SrAl2 (P4/nmm); DFT-r2SCAN; electronic DOS at the Fermi energy: 0.19 per eV per atom